Simulation summary

Q: What does CCSD(T)//ωB97X-D3(BJ) give for the gas-phase dissociative electron attachment e⁻ + TeCl(NHMe) → Te(NHMe)⁻ + Cl (remark: not checked against measurements)?
A: The minimum energy thermochemically required for the reaction at 0 K is 1.14 eV.

Q: What does CCSD(T)//ωB97X-D3(BJ) give for the gas-phase dissociative ionization e⁻ + AlF3(NCMe) → AlF3 + MeCN⁺ + 2 e⁻ (NCMe: acetonitrile) (remark: not checked against measurements)?
A: The minimum energy thermochemically required for the reaction at 0 K is 13.47 eV.

Task: estimate the r2SCAN result for an In atom (neighbours O at 2.07, 2.11, 2.21, 2.23 and 2.28 Å; nearest metal Ga at 2.98 Å; 3.61 Å from the defect) at an O vacancy holding one H (charge 0; as H on metal; the missing O was bonded to 1 In and 2 Ga; nearest metals Ga at 1.9 Å, In at 2.6 Å, Ga at 2.7 Å, In at 3.0 Å and In at 3.6 Å) in amorphous InGaZnO_x (In/Ga/Zn molar ratio 1/2/1) (remark: not checked against measurements; a learned potential made the glass; this method's Ga and In couplings were 30 to 70% too small in two measured radicals; the isotropic part lacks core polarization; this form is never the stable one in HSE06).
Answer: ¹¹⁵In Fermi contact hyperfine coupling 44.9 MHz, smallest-magnitude eigenvalue of the In-115 hyperfine matrix 42.6 MHz, A_mid(¹¹⁵In) (hyperfine principal value of intermediate magnitude) 43.8 MHz and largest-magnitude principal value of the ¹¹⁵In hyperfine tensor 48.2 MHz

Q: What does HSE06 (relaxed in HSE06) + transition-state theory with r2SCAN prefactors give for O vacancy in amorphous In–Ga–Zn–O with a cation ratio In:Ga:Zn of 2:1:1 (171-atom sample no. 5) (remark: a learned potential made the glass; not checked against measurements)?
A: The trap-limited defect diffusivity at 100 °C as log10(D in cm²/s), EF at the CBM, trapping in charge state 0 is -23.5, the trap-limited defect diffusivity at 200 °C as log10(D in cm²/s), EF at the CBM, trapping in charge state 0 is -18.8, the trap-limited defect diffusivity at 300 °C as log10(D in cm²/s), EF at the CBM, trapping in charge state 0 is -15.7 and the trap-limited defect diffusivity at 400 °C as log10(D in cm²/s), EF at the CBM, trapping in charge state 0 is -13.4.